{"compound": "wurtzite AlN", "system": "(Li_Al–C_N) defect complex, charge 0, spin 1/2, about Cs symmetry, nucleus: Al with 4 N at 1.86 to 2.04 Å, 3.21 Å from the atom with the most spin, mean of 2 alike", "method": "PBEsol on HSE06 geometries", "remark": "this charge is never the stable one; the isotropic part lacks core polarization", "isotropic ²⁷Al hyperfine coupling a [MHz]": 30.3, "axial ²⁷Al hyperfine coupling b (A∥ = a + 2b) [MHz]": 3.46}